Computed values

scandium iridium silicide Sc<sub>3</sub>Ir<sub>2</sub>Si<sub>3</sub> (space group Cmcm) by r²SCAN -> compression modulus 151 GPa